{"compound": "interstitial Ru impurity in a-Si:H with hydrogen concentration of 10 at.%", "system": "energetically preferred site of each cell, arithmetic mean over cells", "method": "DD-PBE0 on r2SCAN geometries", "remark": "not checked against measurements; a learned potential made the glass; an electronic state is unsure", "(0/-1) acceptor level above the valence band [eV]": 0.89}
{"compound": "monoclinic HfO₂", "space_group": "#14", "system": "point defect Re_Hf, net spin moment: 3 μB for charge 0, 2 μB for charge -1", "method": "DD-r2SCAN", "(0/-1) acceptor level above the valence band [eV]": 5.16, "(0/-1) acceptor level below the conduction band [eV]": 1.42}